Calculated properties

Crystal	Symmetry	Case	Method	Remark	Result
La2AuZn4Al3	P-4m2	substitutional tin on the aluminum site (5-fold site), 1 in every 12 substituted	BEEF-vdW	-	density of states within about 0.4 eV of the Fermi level 0.478 states/eV per atom
SrAuSi	P-6m2	-	TM	doubtful	density of states within about 0.4 eV of the Fermi level 0.526 states/eV per atom
AgCu4Sn	F-43m	In substituting for Sn, 1 in 4	MS-B86bl	-	density of states within about 0.4 eV of the Fermi level 0.368 states/eV per atom
MoSi2-type Ti2Pd	-	substitutional rhenium on the titanium site, 1 in every 18 substituted	HSE06 hybrid DFT	-	density of states within about 0.4 eV of the Fermi level 0.516 states/eV per atom
Ba2Ti2O5	P4/mmm	substitutional hafnium on the titanium site, 1 in every 8 substituted	DFT (PBEsol)	-	density of states within about 0.4 eV of the Fermi level 0.370 states/eV per atom
Au4Ag7Sb	C2/m	neutral nitrogen interstitial, 36-atom supercell	DFT (PBEsol)	-	density of states within about 0.4 eV of the Fermi level 0.270 states/eV per atom
nickel aluminum oxide	I41/amd	substitutional antimony on the aluminum site, 1 in every 8 substituted	r2SCAN meta-GGA	-	density of states within about 0.4 eV of the Fermi level 0.163 states/eV per atom; spin polarisation near the Fermi level -86.78 %; net spin moment of the cell 6.039 μB; largest spin moment on one atom 1.406 μB
Ti2PdAl8	P4/mmm	neutral titanium antisite on the palladium site, 44-atom supercell	HSE06 hybrid DFT	-	density of states within about 0.4 eV of the Fermi level 0.379 states/eV per atom